[HSE] Si vacancy with added H near the interface of SiO2 on the polar faces of 4H-SiC, depth 3.2 Å in the 4H-SiC, SiO2 on Si-face (0001), interface 1 (remark: one site in one model; the defect moves or rebonds away from this site): net spin moment (charge state +2) = 1 μB, length of the H atom's shortest bond, to C (charge state +2) = 1.113 Å, intrinsic atomic orbital (IAO) charge of the H atom (charge state +2) = 0.11 e, largest Hirshfeld spin of one atom, on Si (charge state +2) = 0.14 μB
[HSE] near-interfacial V_O in model 2 of an amorphous SiO2/InGaZnO4 bilayer, both layers amorphous, a-SiO2 side, 0.5 Å from interface 2, local coordination 1 Si + 2 Zn (remark: one site in one model): net spin moment (charge state +2) = 0.00 μB, shortest distance across the vacancy, Zn-Zn (charge state +2) = 3.52 Å
[HSE] an O vacancy with added 2 H near the interface of HfO2/SiO2 on Si0.75Ge0.25(001) strained to Si, 0.1 Å into the amorphous SiO2 from interface 1, the upper (001) face of Si0.75Ge0.25 against SiO2 (remark: one site in one model): net spin moment (charge state 0) = 0.00 μB
[HSE] V_O with 2 N substituting for 2 adjacent O, near the amorphous HfO2/amorphous InGa3Zn2O8 interface, depth in a-InGa3Zn2O8 = 0.7 Å, relative to interface 1 (remark: one site in one model): net spin moment (charge state -2) = 0.00 μB
[HSE] an O vacancy with added 2 F near the interface of amorphous Al2O3 on amorphous InGaZnO4, 0.6 Å into the amorphous Al2O3 from interface 1 (remark: one site in one model): net spin moment (charge state 0) = 0.00 μB
[HSE] Si_N defect in a freestanding h-BN monolayer (remark: such sites, shapes and spins missed their lab check): net spin moment (charge +1) = 0.0 μB, distance from the Si atom to its nearest neighbour, B (charge +1) = 2.00 Å, Bader charge of the Si atom (charge +1) = 0.86 e, net spin moment (charge 0) = 1 μB, distance from the Si atom to its nearest neighbour, B (charge 0) = 1.95 Å, Bader charge of the Si atom (charge 0) = 1.68 e
[HSE] interstitial vanadium inside the layer in free-standing monolayer 2H-WS2 (remark: the same atoms are lower as another defect; such sites, shapes and spins missed their lab check): net spin moment (charge +1) = 2 μB, distance from the V atom to its nearest neighbour, S (charge +1) = 2.20 Å, Bader charge of the V atom (charge +1) = 1.26 e, net spin moment (charge 0) = 1 μB, distance from the V atom to its nearest neighbour, W (charge 0) = 2.18 Å, Bader charge of the V atom (charge 0) = 1.21 e
[HSE] O interstitial near the interfaces of HfO2 on SiO2 on Si(001), 6.5 Å into the Si from interface 1, the upper (001) face of Si against SiO2, bonded to 2 Si at charge 0 (remark: one site in one model): net spin moment (charge state 0) = 0.00 μB, length of the O atom's shortest bond, to Si (charge state 0) = 1.611 Å, intrinsic atomic orbital (IAO) charge of the O atom (charge state 0) = -0.92 e